DFT results

formula  symmetry  theory  V/N [A^3/atom]
BaHoAgSe3  Cmcm  r²SCAN+rVV10  26.4
cubic Rb₄Mg₃MnF₁₂  Im3̄m, no. 229  r²SCAN+U  13.8